Simulation summary

| Formula | Case | Method | Minimum interatomic distance between O of the adsorbed molecule and W of the substrate surface [angstrom] | Maximum Si-O bond elongation upon adsorption [%] | Adsorbate net charge from Bader analysis [e] |
|---|---|---|---|---|---|
| bare W(110) surface | methoxytrimethylsilane adsorbed, 1.13 nm² cell | r2SCAN+rVV10 | 2.30 | 4 | -0.08 |